{"compound": "antiperovskite Mg3AsN", "space_group": "Pm-3m", "method": "TASK", "calculated Eg,dir^TASK − Eg,fund^TASK [eV]": 0.00}